Computed values

HSE06 (VASP, on relaxed structures, arrangements: 3, test path: True) run on H hopping along Si⁰-Si²⁺-O at a Si(111)/SiO2 interface, model A (entry 8: Si-Si 2.41 Å, Si-O-Si 130°) with charge +1 finished: migration barrier = 2.00 eV
DFT (r2SCAN) run on a-Ti0.50(Si,Ge)0.50/Si0.5Ge0.5 contact sample #13 with In_Ge at film site #1 (5 Ti + 1 Ge coordination) finished: volume added by the dopant = 2.16 Å³, energy left once the dopant is taken out = 0.00088 eV, volume change left once the dopant is taken out, in size = 0.013 Å³
BEEF-vdW (VASP) run on oxygen on the Pt(111)-supported Ru monolayer following 30 L O2 exposure at 400 K finished: adsorption energy of the last O atoms = -2.13 eV, mean O adsorption energy = -2.52 eV
HSE06 with spin–orbit coupling run on sample 6 of the Si/amorphous Ti0.50Si0.50 junction with Si replaced by As at site 13 of the film (neighbour shell of 6 Ti and 2 Si) finished: segregation energy from the bulk = -0.78 eV, shift of the electron barrier = -0.001 eV
HSE06 (CP2K, on relaxed structures, basis: TZVP, cutoff ry: 800, mesh: 1) run on elementary diffusion step of carbon along O–Si(IV)–O at the SiO2/Si(110) interface with +4.0% applied strain (model A, around site 8, Si–O–Si bridge angles 129° and 153°) finished: energy change in the hop = -0.420 eV
r2SCAN (VASP, on a learned potential's structure, cutoff ev: 450, mesh ang: 32) run on Cu Σ13(510) GB with interstitial C (site 1), substitutional O (expanded site) and one Cu vacancy (compressed site) finished: segregation energy per defect = -0.81 eV
a tunnelling model on HSE06 with spin–orbit coupling run on B for Ge in plane 1 (site 3, with 1 Ti, 2 Ge and 1 Si as neighbours) at a contact of amorphous Ti0.33(Si,Ge)0.67 on Si0.5Ge0.5, sample 2 finished: log10 of the contact resistivity in Ω cm² = -8.81
DFT (r2SCAN) run on S-doped Mo Σ9(114) grain boundary (S replacing Mo at the open site) finished: segregation energy per defect = -1.64 eV, boundary energy = 0.87 J/m², excess volume = 1.33 Å, specific resistance = 0.958 fΩ m²